{"formula": "a-SiO2 surface at a coverage of 4.1 OH/nm²", "case": "band of the rock of CH2 bonded to C and N (mixed with the rock of CH3 bonded to C; one mode per cell) at the reacting site before the step (O)2Hf(NEtMe)2* + H2O → (O)2Hf(NEtMe)(OH)* + HNEtMe (earlier: Hf(NEtMe)4 binds at O-H and loses NEtMe as HNEtMe, then the grafted group loses NEtMe as HNEtMe to another O-H), 1.5 nm² per periodic cell", "xc": "r²SCAN+rVV10", "remark": "such values missed their lab check in r2SCAN+rVV10; one small patch, and a learned potential made the glass", "harmonic frequency ω [1/cm]": 802, "harmonic frequency of the deuterated isotopologue (D replacing H) [1/cm]": 594}